We ran r2SCAN+rVV10 on EtSH adsorbed on bare NiSi(010), in the setting Pnma, whose b is the shortest axis (molecular adsorbate, areal density 0.89 nm⁻²) (remark: the thin slab distorts; the surface is metastable, as it has a lower form; at best metastable, as a reacted form is lower in r2SCAN+rVV10) and found that its Bader charge on the adsorbate (net, positive for electron loss) is 0.07 e and its adsorbate-induced work-function shift, Δφ is -0.90 eV.

We ran ωB97X-D3(BJ) on the reactant-side complex (gas-phase ligand exchange, Rh(CH2CHCH2)3 + Al(CH3)3 → Rh(CH2CHCH2)2(CH3) + Al(CH2CHCH2)(CH3)2) (multiplicity = 1) and found that its S − ΣS(free reactants) at 298 K, 1 bar is -206.8 J/(mol K) and its net charge of the first reactant fragment from Hirshfeld population analysis is 0.35 e.

We ran rev-vdW-DF2//r2SCAN+rVV10 on the reaction Mo(NMe2)4 → C8H23MoN4* + H* (by C-H scission; Mo(NMe2)4 = tetrakis(dimethylamido)molybdenum) at a full inhibitor layer of acetic acid (bound by AcOH → C2H3O2* + ½ H2; 7.4 per nm²), less one molecule per cell, on bare W(110) surface (cell footprint 1.48 nm²) (remark: not checked against measurements; an unconfirmed saddle; the inhibitors move aside, over an unknown barrier) and found that its transition-state energy relative to the separated reactants is 1.97 eV, its energy barrier with respect to the adsorbed state is 2.36 eV and its transition-state energy difference between the inhibited and uninhibited surfaces (inhibited − uninhibited, each at its best site) is 5.79 eV.

When the reaction O-[C2H5]* + MoO2Cl2 → O-MoO2Cl* + [C2H5]Cl at a full inhibitor layer of iodoethane (bound by EtI + H* → C2H5* + HI; 4.5 per nm²) on a-Al2O3 (7.2 OH/nm²) (cell footprint 1.11 nm²) is calculated with optB88-vdW//r2SCAN+rVV10 (remark: not checked against measurements; one patch of a glass that a learned potential made; the slab has a lower form), the reaction energy before product desorption, relative to the separated reactants is -1.08 eV and the E(separated products) − E(separated reactants) is -1.04 eV.

We ran HSE06-D3(BJ)//r2SCAN+rVV10 on the etch step *OH + *OH → *O + H2O(g) (H2O forming from OH and a neighbouring OH; once the site has reacted with 2 HBr) on bare amorphous HfO2 (1.19 nm² cell) (remark: not checked against measurements; one patch of a glass that a learned potential made) and found that its energy to desorb the gaseous product is 1.12 eV.

When a bilayer of WSSe (Se-W-S from the bottom) on WSe2 sliding from AbA BaB to AbA CbC stacking (sites labeled bottom to top, uppercase for anions and lowercase for cations, strained to the same lattice parameter) is calculated with optB86b-vdW (remark: not checked against measurements; sensitive to the choice of valence shells), the interlayer binding energy for AbA BaB stacking is 25.36 meV Å⁻², the energy barrier along the sliding pathway from the AbA BaB-stacked structure is 29.72 meV per unit cell, the areal energy barrier for lateral sliding out of the AbA BaB stacking order is 3.225 meV Å⁻², the E_barrier (sliding from AbA CbC) is 2.36 meV per unit cell and the peak interfacial shear stress for layers sliding out of the AbA BaB configuration is 652 MPa.

When Y on Si's site in beta-Si3N4 [P63/m] (in its lowest form at each charge) is calculated with HSE06 hybrid DFT (remark: the supercell may bias an open shell's anisotropy; not checked against measurements), the dE_f/dε_∥ ((001) biaxial strain, tension positive, charge state +1, E_F = E_VBM) is -346 meV/%, the strain derivative of the defect formation energy for uniaxial stress along [100] (tensile strain positive), charge state +1, E_F at the VBM, minimum over defect orientations is -271 meV/% and the maximum strain derivative of the defect formation energy over orientations, uniaxial tension along [100], charge state +1, Fermi level at the VBM is 75 meV/%.

When the reaction 3 Ir(acac)(CO)2(g) + 5 SiH4(g) → Ir3Si5(s) + 3 CH3C(O)CHCCH2(g) + 3/2 CO2(g) + 9/2 CO(g) + 10 H2(g) + 3/2 H2O(g) (acac: acetylacetonate) is calculated with r2SCAN+rVV10//rev-vdW-DF2 (remark: this method missed its lab check, putting depositions too far uphill), the ΔE_el for the reaction is 2.48 eV, the ΔG at 200 °C with each gas at 1 bar is -6.34 eV, the ΔG at 300 °C with each gas at 1 bar is -7.98 eV and the ΔG at 400 °C with each gas at 1 bar is -9.64 eV.

When an O atom (bonded to 1 In and 3 Zn; 2.67 Å from the defect) at an O vacancy holding two H (charge 0; as two H on metals; the missing O was bonded to 1 In and 3 Zn; nearest metals Zn at 1.9 Å, Zn at 2.1 Å, In at 2.1 Å, Zn at 2.8 Å and Zn at 3.3 Å) in amorphous In-Ga-Zn oxide (In:Ga:Zn = 3:1:1) is calculated with HSE06 on r2SCAN geometries (remark: such values missed their lab check; a learned potential made the glass), the ¹⁷O C_Q is 2.03 MHz.

We ran binary-encounter-Bethe (BEB) theory on Hartree-Fock orbitals with an ωB97M-V threshold on gaseous FeI(CO) (name: carbonyliodoiron) (remark: not checked against measurements; Hartree-Fock's electronic state may differ from DFT's) and found that its peak electron-impact TICS is 10.6 Å² and its electron impact energy at maximum σ_ion is 68 eV.

We ran r2SCAN meta-GGA on a Ga atom (bonded to 4 O at 1.82 to 1.85 Å) in amorphous InGaZnO4 of low density (5.24 g/cm³) (defect-free, quenched sample 7) (remark: such values missed their lab check; a learned potential made the glass; the sign means little, as η is near 1) and found that its gallium-71 quadrupolar coupling C_Q is -9.1 MHz and its quadrupolar asymmetry is 0.97.

We ran r2SCAN-D4//ωB97X-D3(BJ) on the gas-phase dissociative electron attachment e⁻ + Li(dmae) → Li + dmae⁻ (dmae: 2-dimethylaminoethoxo) (remark: not checked against measurements) and found that its thermochemical threshold E_th(0 K) is 2.30 eV.

We ran ωB97M-V//ωB97X-D3(BJ) on the gas-phase dissociative ionization e⁻ + Si(OH)3(OMe) → Si(OH)2(OMe)⁺ + OH + 2 e⁻ (remark: not checked against measurements) and found that its thermochemical threshold E_th(0 K) is 12.27 eV.

When wurtzite GaN doped with 50% Er on the cation sites (zero pressure, one Ga24Er24N48 SQS) is calculated with r2SCAN+rVV10 (remark: not checked against measurements), the √(C_33^D/ρ) is 5.18 km/s.

We ran HSE06 (partly with r2SCAN force constants) + T-matrix and Boltzmann transport on an In_Ge center in zinc-blende GeSi (ordered structure, -1 charge state, electron-phonon scattering neglected) (remark: the same calculation in r2SCAN missed its lab check on dopants that give free carriers; the real, disordered material conducts heat much less well) and found that its lattice thermal conductivity at 300 K for a defect concentration of 1 × 10¹⁷ cm⁻³ is 132 W/(m K), its 300 K lattice thermal conductivity at a defect density of 1E18 cm-3 is 129 W/(m K), its κ_L at 300 K with 1 × 10¹⁹ defects/cm³ is 109 W/(m K), its lattice thermal conductivity (LTC) with 1 × 10^20 defects/cm^3 at T = 300 K is 63.6 W/(m K) and its lattice thermal conductivity κ_L (300 K, 1e21 defects/cm³) is 27.0 W/(m K).

When C on Si's site next to Zn on Si's site in diamond cubic Si [Fd-3m] (charge 0, spin 1, about C3v symmetry, nucleus: Si with 4 Si at 2.35 to 2.37 Å, 2.35 Å from the atom with the most spin, mean of 6 alike) is calculated with r2SCAN on HSE06 geometries (remark: the isotropic part lacks core polarization), the ²⁹Si isotropic hyperfine coupling constant is -5.89 MHz and the silicon-29 dipolar hyperfine coupling constant (A∥ − A_iso)/2 is -2.36 MHz.